Calculated properties

Crystal  Symmetry  Functional  Formation energy referenced to the P312 phases of SrSnF6 and SrGeF6 [meV/atom]
Sr3Sn2GeF18  R32, No. 155  GGA-PBEsol  1.843